Task: estimate the DFT (PBE) result for the (100) bronze-phase titanium dioxide surface (5.9 Å film).
Answer: electron affinity (EA) 4.52 eV
Measurements on TiO2 (rutile, P42/mnm) find an electron affinity of 4 eV (single crystal, vacuum-reduced n-type, derived using Au work function 4.9 eV, Au Schottky barrier height).

Task: estimate the DFT (PBEsol) result for ThPd4Al8 in C2/m.
Answer: density of electronic states g(E) within roughly 0.4 eV on either side of the Fermi level 0.342 states/eV per atom

Q: What does rev-vdW-DF2 give for a 2D form of Ge2NCl in Pmn21 (2 layers)?
A: The cleavage energy is 0.29 J/m^2.

Q: What does MACE-MPA-0+D3(BJ) (machine-learned potential) give for Te5Se in C2 (remark: doubtful)?
A: The formation enthalpy is 0.00 eV/atom.

Q: What does r²SCAN+rVV10 give for the (110) TiVCN surface in P4/mmm (10.4 Å film)?
A: The workfunction is 3.80 eV.

Task: estimate the DFT (PBEsol) result for the (001) NaCl-type rubidium hydride surface (11.9 Å film).
Answer: γ_surf 0.13 J/m^2

Q: What does WC give for a (11-20) surface slab of Zr (zirconium) (about 8 Å thick, with Sc for the outermost Zr)?
A: The density of electronic states g(E) within roughly 0.2 eV on either side of the Fermi level is 1.291 states/eV per atom.

Q: What does rev-vdW-DF2 give for Bi2S3 (bismuth sulfide) in R-3m?
A: The theoretical Eg is 0.57 eV.
In experiments on Bi2S3 (phase not stated), the band gap is 1.3 eV (direct, approximate).